Simulation summary

Pd15PtBi4 (space group P4/mmm, no. 123) by DFT-r2SCAN → ε2 at 3 eV excluding the intraband (Drude) term 12, ε2 at 5 eV excluding the intraband (Drude) term 6.5
CaRu4P3 (space group P4/mmm, no. 123) by DFT-r2SCAN → ε2 at 3 eV excluding the intraband (Drude) term 12, ε2 at 5 eV excluding the intraband (Drude) term 9.6
La5Sb4S (space group Immm) by r2SCAN+rVV10 → ε2 at 3 eV excluding the intraband (Drude) term 9.9, ε2 at 5 eV excluding the intraband (Drude) term 8.3
NaGaPo2 (space group I4/mcm) by r2SCAN+rVV10 → ε2 at 0.5 eV excluding the intraband (Drude) term 0.03, ε2 at 0.75 eV excluding the intraband (Drude) term 0.04, ε2 at 1 eV excluding the intraband (Drude) term 0.08, ε2 at 1.25 eV excluding the intraband (Drude) term 0.41, ε2 at 1.5 eV excluding the intraband (Drude) term 4.9, ε2 at 2 eV excluding the intraband (Drude) term 14
LaScAgGa (space group F-43m) by DFT-r2SCAN → ε2 at 0.5 eV excluding the intraband (Drude) term 29, ε2 at 0.75 eV excluding the intraband (Drude) term 65, ε2 at 1 eV excluding the intraband (Drude) term 32, ε2 at 1.25 eV excluding the intraband (Drude) term 27, ε2 at 1.5 eV excluding the intraband (Drude) term 22, ε2 at 2 eV excluding the intraband (Drude) term 13
Zr3Pd (space group Cmcm, no. 63) by DFT-r2SCAN → ε2 at 3 eV excluding the intraband (Drude) term 13, ε2 at 5 eV excluding the intraband (Drude) term 9.2
La2Ni4ZnSn3 (space group P-4m2, no. 115) by DFT-r2SCAN → ε2 at 3 eV excluding the intraband (Drude) term 9.2, ε2 at 5 eV excluding the intraband (Drude) term 7.6
W2Ru3Ga (space group P4/mmm, no. 123) by DFT-r2SCAN → ε2 at 0.5 eV excluding the intraband (Drude) term 31, ε2 at 0.75 eV excluding the intraband (Drude) term 27, ε2 at 1 eV excluding the intraband (Drude) term 24, ε2 at 1.25 eV excluding the intraband (Drude) term 23, ε2 at 1.5 eV excluding the intraband (Drude) term 25, ε2 at 2 eV excluding the intraband (Drude) term 35